DFT results

crystal, space group, system, functional, remark, result
monoclinic Cu₂C₂N₂SeS, "Pm, no. 6", superlattice with 1/1 periodicity, HSE, -, average electron effective mass 0.49 m0
tetragonal FeCoNi₂, "P4/mmm, no. 123", -, MACE-MPA-0 (machine-learned potential), -, enthalpy of formation -0.05 eV/atom
orthorhombic Zr₂Ti₂Ag, "Cmmm, no. 65", superlattice with 1/1 periodicity, EAM (force field), -, Hill shear modulus 28.81 GPa; Young's modulus (Voigt–Reuss–Hill average) 79.08 GPa; Poisson's ratio (Voigt–Reuss–Hill average) 0.373; polycrystalline longitudinal sound velocity 4.681 km/s; polycrystalline transverse sound velocity 2.109 km/s; Debye temperature from elastic constants 261.8 K
monoclinic HfTiO, "P2/m, no. 10", superlattice with 1/1 periodicity, DFT-LDA, -, average DOS within approximately ±0.4 eV of the Fermi level 0.380 states/eV per atom
Ga₂TeSe, -, "two-dimensional (2D) nanosheet, 180°-twisted bilayer with Se in the hollow position", DFT-LDA, doubtful, conduction band minimum below the vacuum level 4.18 eV
monoclinic La₂PdPtGe₄, "C2/m, no. 12", superlattice with 2/2 periodicity, AM05, doubtful: it includes the strain energy of another functional's geometry, enthalpy of formation -0.89 eV/atom
tetragonal MgAlY₆C₂, "P4/mmm, no. 123", superlattice with 1/1 periodicity, r²SCAN, -, enthalpy of formation -0.46 eV/atom
rock-salt lanthanum nitride, "Fm3̄m, no. 225", -, rSCAN, -, calculated bandgap 0.19 eV
rhombohedral Y₅B, "R3̄m, no. 166", -, r²SCAN, -, average DOS within approximately ±0.4 eV of the Fermi level 1.460 states/eV per atom
monoclinic Sn₃Pb₃Se₂Te₄, "Pm, no. 6", -, HSE, -, density ρ 7.099 g/cm³; mean NN distance 2.982 Å; cell parameter a 7.747 Å; b-axis lattice constant 4.459 Å; lattice parameter c 11.14 Å; β (conventional cell) 90.15 deg
K2AlInSb2, Cm, 3 + 3 superlattice, SG4, doubtful: it includes the strain energy of another functional's geometry, enthalpy of formation -0.24 eV/atom
LaYIr2As2, Imm2, 1 + 1 superlattice, r²SCAN, -, enthalpy of formation -1.15 eV/atom
orthorhombic Sr₃CaCuAgSb₂, "Pmm2, no. 25", superlattice with 1/1 periodicity, MACE-MPA-0 (machine-learned potential), -, cell volume per atom 30.0 A^3/atom
hexagonal MoRuSi, "P6̄m2, no. 187", -, r²SCAN, -, cell parameter a 4.152 Å; lattice parameter c 2.794 Å; density ρ 8.962 g/cm³; mean NN distance 2.523 Å; mean nearest-neighbour (NN) distance of molybdenum for a coordination number of 14 2.777 Å
orthorhombic AgCuZrS₃, "Cmcm, no. 63", -, r²SCAN, -, directionally averaged hole effective mass (harmonic mean) 0.632 m0
monoclinic molybdenum diarsenide (MoAs₂), "C2/m, no. 12", -, GGA-PBEsol, -, enthalpy of formation -0.31 eV/atom